DFT results

Crystal, System, Method, Remark, Result
amorphous Al2O3 on amorphous InGaZnO4, "O vacancy with 2 N in place of 2 O beside it (charge 0; 0.6 Å into the amorphous InGaZnO4 from the interface; nearest its centre are In at 1.5 Å, N at 1.8 Å and N at 1.8 Å) in a stack", PBEsol on HSE06 geometries, atoms' shifts narrowly missed their lab check; one small model of the interface; includes a wider rearrangement of the stack, initial-state shift in the 1s binding energy of one oxygen atom caused by the defect centered 4.9 Å away 0.37 eV
"metal–insulator–metal stack of o-Hf0.5Zr0.5O2 and two W(001) contacts, enriched in oxygen by 6.0 atoms per nm²", "interstitial N (in the electrode's outer plane that the polarization points towards; nearest its centre are N at 0.0 Å, W at 1.9 Å and W at 2.0 Å) in a stack", PBEsol on r²SCAN geometries, "atoms' shifts narrowly missed their lab check; one small model of the interface; the stack has a lower, rebuilt form; atoms move off their sites", "initial-state shift in the 1s binding energy of one oxygen atom caused by the defect centered 3.2 Å away 0.21 eV; initial-state shift in the 1s binding energy of one oxygen atom caused by the defect centered 3.3 Å away -0.01 eV; change in W 4f binding energy on introducing the defect (initial-state model, 2-atom average for the lower-valued of 2 kinds of site 3.5 Å from the defect centre) -0.04 eV; mean initial-state W 4f core-level shift (CLS) in binding energy due to the defect for 2 atoms at 3.5 Å from its centre (higher in value of 2 inequivalent sets there) 0.05 eV; defect-induced W 4f core-level binding energy shift (initial-state approximation, mean of 2 atoms at 3.6 Å from the defect centre) 0.03 eV; initial-state shift in the 1s binding energy of one oxygen atom caused by the defect centered 3.7 Å away 0.05 eV"